Calculated properties

With GGA-PBEsol, we obtain for ilmenite SnZnO3 (uniaxially strained by +3.6% along [0001], zero transverse strain) (remark: without LO-TO splitting) a highest optical phonon frequency at Γ of 582 cm^-1. Calculations on tetragonal Cu8PtNi [P4/m] (biaxially strained by +0.8% in the (001) plane) with PET-MAD-S 1.6 (machine-learned potential) (remark: without LO-TO splitting) yield a highest optical phonon frequency at Γ of 241 cm^-1. Calculations on rhombohedral AlIn3SbAs3 [R3m] with GGA-PBEsol (remark: without LO-TO splitting) yield a highest optical phonon frequency at Γ of 348 cm^-1. With GGA-PBEsol, we obtain for orthorhombic W2TiC2 [Immm] (constrained to the TiNb2C2 lattice) (remark: without LO-TO splitting) a highest optical phonon frequency at Γ of 661 cm^-1. Calculations on monoclinic LiSe8 [C2/m] with r²SCAN+D3(BJ) (remark: without LO-TO splitting) yield a highest optical phonon frequency at Γ of 373 cm^-1. Calculations on trigonal SnGeHfO6 [P312] with r²SCAN (remark: without LO-TO splitting) yield a highest optical phonon frequency at Γ of 727 cm^-1. Calculations on tetragonal Ti8Mo [I4/mmm] with GGA-PBEsol (remark: without LO-TO splitting) yield a highest optical phonon frequency at Γ of 242 cm^-1. Calculations on tetragonal CoV2 [I4/mcm] (constrained to the Ta2Co lattice) with HSE (remark: without LO-TO splitting) yield a highest optical phonon frequency at Γ of 254 cm^-1. Calculations on monoclinic V2TaN [C2/m] with PET-OMat-S (machine-learned potential) (remark: without LO-TO splitting) yield a highest optical phonon frequency at Γ of 683 cm^-1. With GGA-PBEsol, we obtain for In3Al2PSb4 [R3m] (+2% biaxial strain in the (0001) plane) (remark: without LO-TO splitting) a highest optical phonon frequency at Γ of 407 cm^-1. With HSE, we obtain for tetragonal PbMgSSe [P4/mmm] (constrained to the MgCdSSe lattice) (remark: without LO-TO splitting) a highest optical phonon frequency at Γ of 245 cm^-1. Calculations on SrSbPO6 [P312] (on the lattice of SrSbAsO6) with GGA-PBEsol (remark: without LO-TO splitting) yield a highest optical phonon frequency at Γ of 707 cm^-1. With optPBE-vdW, we obtain for hexagonal AlS [P6_3/mmc] (remark: without LO-TO splitting) a highest optical phonon frequency at Γ of 486 cm^-1. Calculations on cubic Ti6SiAs [Pm-3] with PET-MAD-S 1.6 (machine-learned potential) (remark: without LO-TO splitting) yield a highest optical phonon frequency at Γ of 307 cm^-1. Calculations on monoclinic CsHSe3 [P2_1] with HSE (remark: without LO-TO splitting) yield a highest optical phonon frequency at Γ of 1913 cm^-1. With r²SCAN, we obtain for monoclinic ZrYBa2O6 [C2/m] (biaxially strained by -2.4% in the (001) plane) (remark: without LO-TO splitting) a highest optical phonon frequency at Γ of 738 cm^-1.